Computed values

Task: estimate the r²SCAN result for CrCo2Pt4 (#12).
Answer: mass density 16.07 g cm⁻³, energy above the convex hull of competing phases 41 meV/atom, cohesive energy 5.31 eV atom⁻¹ and DOS at E_F 0.67 per eV per atom

Task: estimate the RPBE result for Mg2Ni3Cu (R-3m) (compare: elements).
Answer: bandgap computed using the RPBE functional 0.00 eV

Q: What does r2SCAN+rVV10 give for Mg3CdBeTe5 (#4)?
A: The formation enthalpy is -0.8 eV atom⁻¹.

Task: estimate the r²SCAN result for FeCo2Si3 (010) (#19).
Answer: vacuum work function 4.6 eV

Task: estimate the r2SCAN+rVV10 result for Ac6AgS4 (#139).
Answer: computed electronic band gap 0.0 eV

Q: What does r2SCAN+U (on a learned potential's structures, which DFT didn't relax again where its forces were small, with any size correction from that potential's own relaxations) give for infinite-layer SrCuO2 (#123) (ion: O, by: vacancy, directions: 3)?
A: The 3D O vacancy migration barrier is 1.03 eV.

Q: What does r²SCAN give for Si15O8N14 (100) (#36) (remark: may be polar)?
A: The E_surf is 3.5 J/m².

Task: estimate the r2SCAN+rVV10 result for Rb6Sn2O3Br4 (#164).
Answer: bulk modulus 24 GPa

Q: What does DD-RSH-CAM with spin-orbit coupling give for Cs2Pd3Te4 (#69)?
A: The computed excess of the smallest direct bandgap over the fundamental bandgap at the DD-RSH-CAM level is 0.24 eV.

Task: estimate the r²SCAN result for UZrC2 (Fd-3m).
Answer: computed electronic band gap 0.0 eV

Task: estimate the r²SCAN result for Rh14Pt11Sn3 (C2/m).
Answer: mass density 15.62 g cm⁻³, cohesive energy 5.42 eV atom⁻¹ and DOS at E_F 1.235 per eV per atom

Task: estimate the r2SCAN, against HSE06's band edges result for Cl in an interstitial position in Al2SiO5 (#58).
Answer: donor ionization energy ΔE_D from the conduction band edge 5.77 eV

Q: What does GGA-PBEsol give for CoNiGa2Ge (#156)?
A: The shear modulus is 70 GPa and the Young's modulus is 180 GPa.

Q: What does HSE give for Ag3Al2V3O12 (#230)?
A: The computed electronic band gap is 3.4 eV.

Task: estimate the r2SCAN+rVV10 result for Li2MgSn2Se4 (10-17) (#160).
Answer: E_surf 0.4 J/m²

Q: What does r2SCAN+rVV10 give for YSiTe3 (P21/c)?
A: The total magnetic moment per atom is 0.0 μB/atom.

Task: estimate the r²SCAN result for the (11-23) surface of Al2F7 (R3m) (remark: may be polar).
Answer: E_surf 0.9 J/m²

Q: What does r²SCAN give for LuAg3Hg2 (P-62m)?
A: The total magnetic moment per atom is 0.0 μB/atom.

Q: What does HSE give for MgCrO4 (#63)?
A: The computed minimum direct band gap is 4.03 eV, the mass density is 3.18 g cm⁻³ and the energy above the convex hull of competing phases is 8 meV/atom.

Q: What does r²SCAN give for YFe11Si (P4/nmm)?
A: The formation enthalpy is -0.1 eV atom⁻¹.

Task: estimate the HSE result for YScN2 (#227).
Answer: computed minimum direct band gap 0.92 eV and computed band gap with SOC 0.90 eV

Q: What does r2SCAN+D4 give for AlTe3 (#72)?
A: The mass density is 3.88 g cm⁻³, the energy above the convex hull of competing phases is 162 meV/atom and the DOS at E_F is 0.47 per eV per atom.

Task: estimate the r²SCAN result for InGaO3 (#33).
Answer: bulk modulus 144 GPa

Task: estimate the r²SCAN result for BaHfAs2 (#166).
Answer: total magnetic moment per atom 0.0 μB/atom